the aqueous cleavage of the Si-O bond of Si(OSiH3)(OH)2-OSiH3 (a cluster model of SiO2) by HF2⁻, 4 further explicit waters, etchant at 1 mol/L, an alternative to the lowest path found, associative path / ωB97M-V/C-PCM//B3LYP-D4 (remark: this method missed its lab check) / Gibbs energy barrier at 25 °C (largest rise from the reactants or any minimum reached first) 58.5 kJ/mol
aqueous cleavage of the Ti-O bond of TiF3-OSi(OH)3 (a cluster model of a silicate of Ti) by water, hydrolysis pathway, in pure water, 3 extra water molecules treated explicitly / PBE0-D3(BJ)/SMD//B3LYP-D4 (remark: this method missed its lab check; rough, as its top isn't a saddle; the metal has fewer neighbors than in many solids, so may react far more easily than its film; the metal may hold too few waters; ωB97M-V's barriers on metals are below measured ones; forms with a further bridge, which can be much lower, were left out) / Gibbs energy barrier at 25 °C (largest rise from the reactants or any minimum reached first) 36.1 kJ/mol / log10 of the Eyring rate per bond in s⁻¹ (25 °C, in pure water) 6.5
wet-etch step in which aqueous F⁻ breaks the Si-C bond of the SiC or SiCO model cluster Si(OH)3-CH2Si(OH)3, 1 M etchant, 3 more waters treated explicitly, associative channel / PBE0-D3(BJ)/SMD//B3LYP-D4 (remark: this method missed its lab check) / Gibbs energy barrier at 25 °C (largest rise from the reactants or any minimum reached first) 123.7 kJ/mol / log10 of the Eyring rate per bond in s⁻¹ (25 °C, 1 mol/L of etchant) -8.9
breaking of the Si-Ge bond in a cluster model of SiGe, SiH2(GeH3)-GeH3, on reaction with HF in the aqueous phase, 6 additional explicit H₂O, etchant at 1 mol L⁻¹, alternative pathway (associative) rather than the lowest found / r2SCAN-D4/SMD//B3LYP-D4 (remark: this method missed its lab check; ωB97M-V's barriers for Ge and SiGe are far above those from measured etch rates) / Gibbs energy barrier at 25 °C (largest rise from the reactants or any minimum reached first) 90.1 kJ/mol
attack of H3PO4 on SiF3-OZr(OH)3 (a cluster representing zirconium silicate) that breaks the Si–O bond in water, 1 M etchant, 3 more waters treated explicitly, associative channel / ωB97M-V/SMD//B3LYP-D4 (remark: this method missed its lab check; rough, as its top isn't a saddle; the metal has fewer neighbors than in many solids, so may react far more easily than its film; the metal may hold too few waters; forms with a further bridge, which can be much lower, were left out) / Gibbs energy barrier at 25 °C (largest rise from the reactants or any minimum reached first) 55.8 kJ/mol / log10 of the Eyring rate per bond in s⁻¹ (25 °C, 1 mol/L of etchant) 3.0
the aqueous cleavage of the Sn-O bond of Sn(OH)2F-OSn(OH)3 (a cluster model of SnO2) by HCl, 3 further explicit waters, etchant at 1 mol/L, its parts already together, a path on which the metal first binds the new group / ωB97M-V/C-PCM//B3LYP-D4 (remark: this method missed its lab check; the metal has fewer neighbors than in many solids, so may react far more easily than its film; the metal may hold too few waters; ωB97M-V's barriers on metals are below measured ones; forms with a further bridge, which can be much lower, were left out) / Gibbs energy barrier at 25 °C (largest rise from the reactants or any minimum reached first) 51.3 kJ/mol / log10 of the Eyring rate per bond in s⁻¹ (25 °C, 1 mol/L of preassociated etchant) 3.8
aqueous cleavage of the Ga-O bond of Ga(OH)2(H2O)-OSn(OH)3 (a cluster model of an oxide of In, Ga, Zn or Sn, such as IGZO or ITO) by acid hydrolysis with H3O⁺, microsolvated by 3 additional H2O, c(etchant) = 1 mol/L, bond hydrolysis / LC-ωPBE-D3(BJ)/SMD//B3LYP-D4 (remark: this method missed its lab check; a structure keeps a stray imaginary mode; the metal has fewer neighbors than in many solids, so may react far more easily than its film; the metal may hold too few waters; ωB97M-V's barriers on metals are below measured ones; forms with a further bridge, which can be much lower, were left out) / Gibbs energy barrier at 25 °C (largest rise from the reactants or any minimum reached first) 47.3 kJ/mol / log10 of the Eyring rate per bond in s⁻¹ (25 °C, 1 mol/L of etchant) 4.5
aqueous oxidation of the Si-Si bond of SiH(SiH3)(OH)-SiH3 (a silicon cluster model) by peracetic acid with HF, 3 additional explicit water molecules, 1 M preassociated etchant, stepwise oxidation / LC-ωPBE-D3(BJ)/SMD//B3LYP-D4 (remark: this method missed its lab check) / Gibbs energy barrier at 25 °C (largest rise from the reactants or any minimum reached first) 93.3 kJ/mol / log10 of the Eyring rate per bond in s⁻¹ (25 °C, 1 mol/L of preassociated etchant) -3.6
cleavage of the Si–O bond of Si(OH)3-OH by H3PO4 in the presence of H3O⁺ in water, extra explicit H2O: 3, etchant: 1 mol/L, preassociated, mechanism: associative / ωB97M-V/C-PCM//B3LYP-D4 (remark: this method missed its lab check) / Gibbs energy barrier at 25 °C (largest rise from the reactants or any minimum reached first) 60.2 kJ/mol / log10 of the Eyring rate per bond in s⁻¹ (25 °C, 1 mol/L of preassociated etchant) 2.2
Si-Si bond cleavage in SiF3-SiH2OH (a cluster model of silicon) by F⁻ in aqueous solution, 3 additional explicit H₂O, etchant at 1 mol L⁻¹, alternative pathway (associative) rather than the lowest found / DLPNO-CCSD(T)/CBS//B3LYP-D4 plus ωB97M-V/SMD solvation (remark: this method missed its lab check) / Gibbs energy barrier at 25 °C (largest rise from the reactants or any minimum reached first) 94.3 kJ/mol
the aqueous cleavage of the Si-O bond of SiF3-OSiH3 (a cluster model of SiO2) by H3PO4, no further explicit waters, etchant at 1 mol/L, associative path / PBE0-D3(BJ)/SMD//B3LYP-D4 (remark: this method missed its lab check) / Gibbs energy barrier at 25 °C (largest rise from the reactants or any minimum reached first) 57.3 kJ/mol / log10 of the Eyring rate per bond in s⁻¹ (25 °C, 1 mol/L of etchant) 2.8
aqueous-phase reaction of OH⁻ with Si(SiH3)F2-SiH3 (Si cluster model) that breaks the Si-Si bond, 1 extra explicit H2O, 1 M etchant, associative mechanism / PBE0-D3(BJ)/SMD//B3LYP-D4 (remark: this method missed its lab check; with so few waters the barrier may be far off) / Gibbs energy barrier at 25 °C (largest rise from the reactants or any minimum reached first) 39.4 kJ/mol / log10 of the Eyring rate per bond in s⁻¹ (25 °C, 1 mol/L of etchant) 5.9
the aqueous cleavage of the Si-C bond of Si(OSiH3)(OH)2-CH3 (a cluster model of a low-k organosilicate) by F⁻ with NH4⁺, 3 further explicit waters, etchant at 1 mol/L, its parts already together, associative path / ωB97M-V/SMD//B3LYP-D4 (remark: this method missed its lab check) / Gibbs energy barrier at 25 °C (largest rise from the reactants or any minimum reached first) 164.4 kJ/mol / log10 of the Eyring rate per bond in s⁻¹ (25 °C, 1 mol/L of preassociated etchant) -16.0
aqueous OH⁻-mediated cleavage of Si-O in SiF3-OAl(OH)3⁻, a cluster mimicking Al silicate, 3 additional explicit H₂O, etchant at 1 mol L⁻¹, alternative pathway (associative) rather than the lowest found / ωB97M-V/C-PCM//B3LYP-D4 (remark: this method missed its lab check; continuum solvation is poor at so high a charge; the metal has fewer neighbors than in many solids, so may react far more easily than its film; the metal may hold too few waters; forms with a further bridge, which can be much lower, were left out) / Gibbs energy barrier at 25 °C (largest rise from the reactants or any minimum reached first) 66.4 kJ/mol
breaking of the Si-Ge bond in a cluster model of SiGe, SiH2(GeH3)-GeH3, on reaction with F⁻ in the aqueous phase, 1 M etchant, 2 more waters treated explicitly, associative channel / ωB97M-V/C-PCM//B3LYP-D4 (remark: this method missed its lab check; ωB97M-V's barriers for Ge and SiGe are far above those from measured etch rates) / Gibbs energy barrier at 25 °C (largest rise from the reactants or any minimum reached first) 54.8 kJ/mol / log10 of the Eyring rate per bond in s⁻¹ (25 °C, 1 mol/L of etchant) 3.2
the aqueous cleavage of the Si-Si bond of SiH2F-SiH3 (a cluster model of silicon) by OH⁻, 3 further explicit waters, etchant at 1 mol/L, associative path / r2SCAN-D4/SMD//B3LYP-D4 (remark: this method missed its lab check; rough, as its top isn't a saddle) / Gibbs energy barrier at 25 °C (largest rise from the reactants or any minimum reached first) 30.8 kJ/mol / log10 of the Eyring rate per bond in s⁻¹ (25 °C, 1 mol/L of etchant) 7.4
NH3-promoted aqueous hydrolysis of the Si–H bond in a Si(SiH3)(OH)2-H cluster representing silicon, 1 M etchant, 3 more waters treated explicitly, associative channel / PBE0-D3(BJ)/SMD//B3LYP-D4 (remark: this method missed its lab check) / Gibbs energy barrier at 25 °C (largest rise from the reactants or any minimum reached first) 57.5 kJ/mol / log10 of the Eyring rate per bond in s⁻¹ (25 °C, 1 mol/L of etchant) 2.7
Si-O bond breaking by acid hydrolysis (H3O⁺, aqueous) in the Si(OSiH3)(OH)2-OH cluster model of SiO2, 1 M etchant, 3 more waters treated explicitly, associative channel / ωB97M-V/SMD//B3LYP-D4 (remark: this method missed its lab check; probably too high, as the hydronium must stay beside the bond) / Gibbs energy barrier at 25 °C (largest rise from the reactants or any minimum reached first) 71.4 kJ/mol / log10 of the Eyring rate per bond in s⁻¹ (25 °C, 1 mol/L of etchant) 0.3 / log10 of the second-order Eyring rate constant per bond in L mol⁻¹ s⁻¹ (25 °C, dilute limit) 0.3
H3PO4-induced Hf–O bond scission in HfF3-OSi(OH)3 (a cluster representing hafnium silicate) in water, 3 addl. explicit H2O, 1 M etchant, alt. path (not lowest found), ligand association at the metal first / ωB97M-V/SMD//B3LYP-D4 (remark: this method missed its lab check; the metal has fewer neighbors than in many solids, so may react far more easily than its film; the metal may hold too few waters; ωB97M-V's barriers on metals are below measured ones; forms with a further bridge, which can be much lower, were left out) / Gibbs energy barrier at 25 °C (largest rise from the reactants or any minimum reached first) 35.8 kJ/mol
scission of the Si-N bond of Si(NHSiH3)(OH)2-NHSiH3 (a Si3N4 model cluster) by H2F3⁻ in aqueous solution, 1 M etchant, 3 more waters treated explicitly, associative channel / PBE0-D3(BJ)/SMD//B3LYP-D4 (remark: this method missed its lab check; ωB97M-V's Si-N barriers are far below those from measured etch rates) / Gibbs energy barrier at 25 °C (largest rise from the reactants or any minimum reached first) 55.5 kJ/mol / log10 of the Eyring rate per bond in s⁻¹ (25 °C, 1 mol/L of etchant) 3.1
Ge-Ge bond rupture of GeH-Ge under attack by OH⁻ in aqueous solution, at a corner of a ten-atom cage of germanium with H caps, as on a (111) face (cluster model), 1 M etchant, +3 explicit H2O, direct reaction, no adduct formed / ωB97M-V/C-PCM//B3LYP-D4 (remark: this method missed its lab check; ωB97M-V's barriers for Ge and SiGe are far above those from measured etch rates) / Gibbs energy barrier at 25 °C (largest rise from the reactants or any minimum reached first) 112.3 kJ/mol / log10 of the Eyring rate per bond in s⁻¹ (25 °C, 1 mol/L of etchant) -6.9
Si-O bond breaking by OH⁻(aq) in SiO2 modeled as a SiF3-OSi(OH)3 cluster, associative pathway, second alternative to the lowest one located, 4 additional explicit waters, etchant concentration 1 mol/L / PBE0-D3(BJ)/SMD//B3LYP-D4 (remark: this method missed its lab check) / Gibbs energy barrier at 25 °C (largest rise from the reactants or any minimum reached first) 64.1 kJ/mol
the aqueous cleavage of the Si-F bond of Si(SiH3)3-F (a cluster model of silicon after a halogen's etch) by water, 1 further explicit water, in pure water, direct path with no adduct / LC-ωPBE-D3(BJ)/SMD//B3LYP-D4 (remark: this method missed its lab check) / Gibbs energy barrier at 25 °C (largest rise from the reactants or any minimum reached first) 101.9 kJ/mol / log10 of the Eyring rate per bond in s⁻¹ (25 °C, in pure water) -5.1
NH3-aided breaking of the Si-Si bond by H2O under aqueous conditions in silicon modeled as the cluster Si(SiH3)2(OH)-SiH3, 1 M etchant, +3 explicit H2O, direct reaction, no adduct formed / PBE0-D3(BJ)/SMD//B3LYP-D4 (remark: this method missed its lab check) / Gibbs energy barrier at 25 °C (largest rise from the reactants or any minimum reached first) 60.9 kJ/mol / log10 of the Eyring rate per bond in s⁻¹ (25 °C, 1 mol/L of etchant) 2.1